DFT results

With GGA-PBEsol, we obtain for Sc5SbAs4 in Immm an atomic volume of 21 Å³/atom.
With r²SCAN, we obtain for InSb-IV in Cmcm (+1.2% uniaxial strain along [100]) a frequency of the lowest Γ-point optical mode (negative values denote imaginary frequencies) of 16.85 1/cm.
With GGA-PBEsol, we obtain for Ta6As5P in P-62m (remark: without LO-TO splitting) a highest Γ-point phonon frequency of 360 1/cm.
With HSE, we obtain for ScMo5 in C2/m ((001)-plane biaxial strain: -1.5%) an atomic volume of 16 Å³/atom.
With PBEsol+SOC, we obtain for BaTaN2 in R-3m a density of states within about 0.2 eV of the Fermi energy of 0.374 states/eV per atom and an average v_F of 5.675 10⁵ m/s.
With r²SCAN+D3(BJ), we obtain for In2TeS4 in C2/m (-2.25% biaxial strain in (001), no Poisson relaxation) a theoretical band-gap energy of 1.2 eV.
With r²SCAN, we obtain for Ca2FeWO6 in Fm-3m an atomic volume of 12 Å³/atom.
Calculations on Ga3PAs2 in I-4m2 with r²SCAN (remark: without LO-TO splitting) yield a highest Γ-point phonon frequency of 355 1/cm.
With HSE, we obtain for Lu3Si2N3O4 in I-4m2 an electron effective mass of 0.42 m0.
Calculations on K3AuSeS in R3c with PET-OMAD-S (machine-learned potential) yield an atomic volume of 32 Å³/atom.
With GGA-PBEsol, we obtain for Y4Cu4O4SSe3 in P4mm a frequency of the lowest Γ-point optical mode (negative values denote imaginary frequencies) of 56.50 1/cm, an average high-frequency dielectric constant of 7.957, a directionally averaged lattice thermal conductivity κ_L at 300 K of 2.091 W m-1 K-1, a κ_ph(300 K) perpendicular to the c axis of 2.736 W m-1 K-1, an isotropic average of the lattice thermal conductivity tensor at 300 K in the absence of isotopic disorder of 2.098 W m-1 K-1 and an orientationally averaged refractive index in the long-wavelength limit of 2.821.
Calculations on 1T-hafnium disulphide in P-3m1 with r²SCAN+D3(BJ) yield a directionally averaged lattice thermal conductivity κ_L at 300 K of 13.92 W m-1 K-1, a κ_ph(300 K) perpendicular to the c axis of 19.39 W m-1 K-1 and an isotropic average of the lattice thermal conductivity tensor at 300 K in the absence of isotopic disorder of 14.03 W m-1 K-1.
With r²SCAN, we obtain for Hf2GeN4 in I-42d (+1.2% [001] uniaxial strain) an atomic volume of 13 Å³/atom.
Calculations on CdHg4Se2Te3 in R3m with MACE-MPA-0 (machine-learned potential) yield a frequency of the lowest Γ-point optical mode (negative values denote imaginary frequencies) of 17.41 1/cm.
With HSE, we obtain for SrMg2Bi2 in I4/mmm (-1% biaxial strain in the (001) plane) an atomic volume of 31 Å³/atom.
Calculations on LaTiN2 in P4/mmm (keeping the LaMoN2 lattice) with GGA-PBEsol yield a density of states within about 0.2 eV of the Fermi energy of 0.507 states/eV per atom, an average v_F of 2.742 10⁵ m/s, a ħω_p (directional average) of 3.066 eV, a basal-plane Drude plasma energy ħω_p of 2.284 eV, an unscreened plasma frequency along c of 4.215 eV and a mean ρ_0 × λ over crystal directions of 18.80 10⁻¹⁶ Ω m².
Calculations on β-PbO in Pbcm (-0.5% biaxial strain in the (100) plane) with r²SCAN+rVV10 yield a frequency of the lowest Γ-point optical mode (negative values denote imaginary frequencies) of 58.82 1/cm.
Calculations on Li2YO6I in R-3 (under 16 GPa) with SevenNet-0+D3(BJ) (machine-learned potential) yield an atomic volume of 10 Å³/atom.
Calculations on BeZnTe2 in P-4m2 with PET-OMAD-S+D3(BJ) (machine-learned potential) yield a directionally averaged lattice thermal conductivity κ_L at 300 K of 23.44 W m-1 K-1, a κ_ph(300 K) perpendicular to the c axis of 25.02 W m-1 K-1, a phonon thermal conductivity along the c-axis at 300 K of 20.28 W m-1 K-1 and an isotropic average of the lattice thermal conductivity tensor at 300 K in the absence of isotopic disorder of 25.18 W m-1 K-1.
Calculations on Cd2HgSe2S in Cm with GGA-PBEsol yield a ΔE_f of -0.5 eV/atom.
With PET-MAD-S 1.6 (machine-learned potential), we obtain for Ba2Zn2AsSbF2 in P4mm (-1.5% [100] uniaxial strain) a frequency of the lowest Γ-point optical mode (negative values denote imaginary frequencies) of 64.20 1/cm.
With r²SCAN, we obtain for Ti2CoSi in F-43m a highest spin moment of any atom of 1.565 μ_B.
Calculations on InGaS2Se in Cm (+0.75% biaxial strain in the (001) plane) with r²SCAN+SOC yield a theoretical lowest direct band-gap energy E_dir of 0.915 eV.
With HSE, we obtain for Ru6GeSi2 in P-62m a ΔE_f of -0.3 eV/atom.